Compound, System, Theory, Remark, Quadrupole coupling C_Q of ¹⁷O [MHz]
non-crystalline InGaZnO4 formed by cooling at 3 kelvin per picosecond, "O atom (bonded to 3 Ga; 3.35 Å from the defect) at interstitial H (charge +1; as a hydroxyl; nearest metals Zn at 2.5 Å, In at 2.6 Å, Ga at 2.9 Å, Zn at 2.9 Å and Zn at 3.1 Å)", HSE06 on r2SCAN geometries, such values missed their lab check; a learned potential made the glass; includes a lasting rearrangement of the glass, 6.44